HSEsol predicts that the point defect O_N (site 4 of 8) in rhombohedral N4 Ti1 V2 Zr1 (R3m) (12.5% O substitution) has a mean density of states in a window of roughly ±0.4 eV centred on EF of 0.394 states/eV per atom.

DFT-r2SCAN gives the neutral point defect Ta_Nb in hexagonal C2 N2 Nb1 Ta3 (P-6m2) (cell size N_atoms = 32) a mean outward displacement of first-shell atoms from the defect site of -0.008 Å and a maximum host-atom displacement of 0.008 Å.

DFT-HSE06 predicts that the neutral point defect V_S (next to 4 Zn) in monoclinic Cd2 S3 Se2 Zn3 (Cm) (cell size N_atoms = 30) has a calculated largest energy gap near the Fermi level of 1.837 eV and a calculated energy gap between occupied and unoccupied states of 1.837 eV.

DFT-HSE06 predicts that a (10-10) slab of hexagonal As2 Ca6 Ni1 (P-62m) (film 6.8 angstroms in thickness) has a mean density of states in a window of roughly ±0.2 eV centred on EF of 0.489 states/eV per atom.

DFT (LDA) gives the (11-20) surface of KTlO2 (R-3m) (5.2 Å film) a calculated smallest direct gap of 1.601 eV.

DFT-r2SCAN gives a film with its surfaces parallel to the (10-10) planes of Au1 Mg3 Pd2 Sc3 (thickness ≈ 12 Å, indices referred to the ordered cell) a calculated band-gap energy of 0.0 eV.

DFT-HSE06 gives Mg5Pd4Sn (P4/mmm) a mean density of states in a window of roughly ±0.2 eV centred on EF of 0.273 states/eV per atom.

DFT-HSE06 predicts that cubic Cu3 Mo1 Se4 (P-43m) has a mean density of states in a window of roughly ±0.4 eV centred on EF of 0.562 states/eV per atom.